When gaseous LaH (name: lanthanum monohydride) is calculated with PBE0-D3(BJ)//ωB97X-D3(BJ) (remark: not checked against measurements; not a one-electron transition, so may not be a spectrum's first strong band), the vertical IP is 5.58 eV.

We ran CCSD(T)//ωB97X-D3(BJ) on gaseous SrMe (name: methylstrontium) (remark: not checked against measurements) and found that its vertical IP is 5.18 eV, its adiabatic ionization potential is 5.17 eV, its EA_vert is 0.94 eV, its EA_adiab is 0.98 eV and its VDE (anion) is 0.97 eV.

We ran ωB97M-V//ωB97X-D3(BJ) on gaseous LuF (name: lutetium monofluoride) (remark: not checked against measurements) and found that its vertical IP is 7.31 eV and its adiabatic ionization potential is 7.28 eV.

When gaseous Hf(NEt2)4 (name: tetrakis(diethylamido)hafnium) is calculated with B2GP-PLYP-D3(BJ)//ωB97X-D3(BJ) (remark: not checked against measurements), the vertical IP is 7.15 eV and the adiabatic ionization potential is 6.71 eV.

We ran B2GP-PLYP-D3(BJ)//ωB97X-D3(BJ) on gaseous AlCl2(NEt2) (name: dichloro(diethylamido)aluminium) and found that its vertical IP is 8.65 eV.

We ran B2GP-PLYP-D3(BJ)//ωB97X-D3(BJ) on gaseous NHiPr (name: isopropylaminyl radical) (remark: not checked against measurements) and found that its vertical IP is 10.04 eV, its ionization energy (adiabatic, cation rearranged) is 4.80 eV, its EA_vert is 0.54 eV and its VDE (anion) is 0.75 eV.

We ran ωB97M-V//ωB97X-D3(BJ) on gaseous SiF2(NEtMe) (name: (ethylmethylamido)difluorosilicon) (remark: not checked against measurements) and found that its vertical IP is 8.09 eV, its adiabatic ionization potential is 6.92 eV, its EA_vert is 0.97 eV, its EA_adiab is 1.90 eV and its VDE (anion) is 2.73 eV.

When gaseous ZrFCl3 (name: trichlorofluorozirconium) is calculated with PBE0-D3(BJ)//ωB97X-D3(BJ), the vertical IP is 11.60 eV.

We ran ωB97M-V//ωB97X-D3(BJ) on gaseous Mo(iPrCp) (name: (isopropylcyclopentadienyl)molybdenum) and found that its vertical IP is 5.91 eV.

We ran ωB97M-V//ωB97X-D3(BJ) on gaseous GeCl3(OEt) (name: trichloro(ethoxy)germane) (remark: not checked against measurements) and found that its vertical IP is 10.90 eV, its EA_vert is 0.06 eV, its EA_adiab is 1.62 eV and its VDE (anion) is 3.35 eV.

We ran r2SCAN-D4//ωB97X-D3(BJ) on gaseous PH2(OMe) (name: methoxyphosphine) (remark: not checked against measurements) and found that its vertical IP is 9.81 eV and its adiabatic ionization potential is 8.67 eV.

We ran CCSD(T)//ωB97X-D3(BJ) on gaseous B(allyl)Me2 (name: (allyl)dimethylborane) (remark: not checked against measurements) and found that its vertical IP is 9.42 eV and its adiabatic ionization potential is 8.78 eV.